DFT results

Compound; Space group; System; Method; Remark; Result
ordered LiZnAs0.75P0.25; P-43m, no. 215; -; PBE; -; "harmonic average of the effective mass of holes over crystal directions 0.136 m_e; isotropic shear modulus μ (Hill approximation) 42.73 GPa; VRH-averaged elastic modulus E 102.4 GPa; highest phonon frequency at q = 0 for the cell used in the calculation 367.4 cm^-1; mixing enthalpy with respect to F-43m LiZnP and F-43m LiZnAs 3.849 meV/atom; νH 0.198"
AlInO3; Imma, no. 74; -; PBE; doubtful; harmonic average of the effective mass of holes over crystal directions 1.714 m_e
ordered In0.5Ga0.5Se0.5Te0.5; P3m1, no. 156; -; r2SCAN; -; harmonic average of the effective mass of holes over crystal directions 0.142 m_e
Hf2SiGeO8; P-1; -; TPSS; -; harmonic average of the effective mass of holes over crystal directions 1.981 m_e
CdZn4MgO6; P3m1, no. 156; -; r2SCAN; -; harmonic average of the effective mass of holes over crystal directions 0.709 m_e
HgSbAsO6; P312, no. 149; -; WC; -; harmonic average of the effective mass of holes over crystal directions 1.002 m_e
ordered Sb2S1.5Te1.25Se0.25; Pm, no. 6; -; r2SCAN+D3(BJ); -; "harmonic average of the effective mass of holes over crystal directions 0.616 m_e; mixing enthalpy with respect to P21/m Sb4S3Se3 and P21/m Sb4S3Te3 4.349 meV/atom"
ZrGeSi4N8; Pm; -; r2SCAN; doubtful; harmonic average of the effective mass of holes over crystal directions 1.510 m_e
VAlC2; P6_3mc, no. 186; -; revPBE; doubtful; harmonic average of the effective mass of holes over crystal directions 1.285 m_e
AgP2SbSe6; C2, no. 5; atomically thin sheet, thickness 1 layer; r2SCAN+D3(BJ); -; harmonic average of the effective mass of holes over crystal directions 0.998 m_e
Li2N2S3O3; C2, no. 5; -; revPBE+D3(BJ); doubtful; harmonic average of the effective mass of holes over crystal directions 1.673 m_e
Li4PH; I41/a; -; PBEsol; -; "harmonic average of the effective mass of holes over crystal directions 1.269 m_e; isotropic shear modulus μ (Hill approximation) 13.74 GPa; VRH-averaged elastic modulus E 35.92 GPa; elastic modulus C11 42.09 GPa; elastic modulus C12 23.60 GPa; elastic modulus C13 19.01 GPa"